Computed values

a single Mo adatom on Ru(0001) with a quarter monolayer of Cl by transition-state theory on RPBE with r²SCAN+rVV10's prefactor (remark: not checked against measurements; it has partly or wholly broken a bond of the surface; probably depends on the cell's size; the added element's arrangement is assumed) => Γ_hop per path in the easiest direction at 25 °C 0.0013 s⁻¹, Γ_hop per path in the easiest direction at 100 °C 1.7 s⁻¹, Γ_hop per path in the easiest direction at 250 °C 6500 s⁻¹, Γ_hop per path in the easiest direction at 400 °C 620000 s⁻¹
the gas-phase reaction SiCl3(CH2CH2CH3) + cyclo[OSiH2OSiH2OSiH2] → SiCl2(CH2CH2CH3)(OSiH2OSiH2OSiH2Cl), second reactant: a molecular model of a siloxane ring of three Si; surface modeled: silica by ωB97X-D3(BJ) => length of the first reactant's silicon–chlorine bond undergoing reaction 2.04 angstrom, MBO(Si–Cl) for the reacting bond in the first reactant 1.20, Hirshfeld atomic charge on silicon in reactant 1 0.36 e, length of the reacting Si–O bond in the second reactant 1.64 angstrom, MBO of the reacting Si–O bond in reactant 2 1.11, Hirshfeld charge of the reacting Si atom in the second reactant 0.51 e
elementary step cyclo[CH(O)CHCHCHCHCHCHCH]* + O* -> cyclo[C(O)CHCHCHCHCHCHCH]* + OH* on the Cu(111) surface by harmonic transition-state theory on r²SCAN+rVV10//rev-vdW-DF2 (remark: the same calculation in rev-vdW-DF2 missed its lab check on barriers) => base-10 logarithm of the per-site forward rate constant in s⁻¹ at 200 °C and unit coverages 0.4, base-10 logarithm of the per-site forward rate constant in s⁻¹ at 300 °C and unit coverages 2.7, base-10 logarithm of the per-site forward rate constant in s⁻¹ at 400 °C and unit coverages 4.3, log10 of the reverse rate coefficient in s⁻¹ per surface site at 300 °C, for unit coverages of the reacting species -8.6
clean (110) facet of W, reaction HfCp(NMe2)3 → C11H22HfN3* + H* (by C-H scission; HfCp(NMe2)3 = (cyclopentadienyl)tris(dimethylamido)hafnium) at a full inhibitor layer of ethanol (bound by EtOH → C2H5O* + ½ H2; 6.7 per nm²), less one molecule per cell,, 1.48 nm² supercell by rev-vdW-DF2//r²SCAN+rVV10 (remark: not checked against measurements; its electronic state is in doubt; the inhibitors move aside, over an unknown barrier; the reference layer relaxed to a lower form) => transition-state energy relative to the adsorbed state 2.50 eV